Computed values

- Mg$_{31}$BeSe$_{31}$S (Cm, no. 8): HSEsol formation energy per atom -1.4 eV/atom
- Li$_{2}$VO$_{3}$(OH) (P2$_{1}$, no. 4), (001)-oriented surface: r2SCAN+rVV10 E$_{vac}$ − E$_{VBM}$ 7.7 eV
- Ca$_{2}$BeAs$_{2}$ (Ibam, no. 72): r2SCAN+rVV10 net magnetization 0.0 μB/atom
- V3(PO4)2 (P21/c): HSE06 (remark: without LO-TO splitting) highest optical phonon frequency at Γ 1154 cm-1
- Sr16Bi7PdPtSc7O48 (P1), (1-10) surface: r2SCAN E$_{surf}$ 1.2 J/m²
- PaZr$_{4}$Ti$_{2}$MoSe$_{16}$ (C2/m, no. 12): r2SCAN+rVV10 (remark: the magnetic order is undecided) largest atomic magnetic moment 1.86 μB, magnetisation μ$_{0M}$ 0.06 T, magnetic energy difference ΔE = E$_{other}$ − E$_{FM}$ (lowest-energy other order) -3 meV per magnetic atom
- Ni2Zn3Sn (Fd-3m): r2SCAN+rVV10 volume per atom 14 Å3/atom
- NbSbO$_{5}$ (P$\bar{1}$, no. 2): r2SCAN bulk modulus B 129 GPa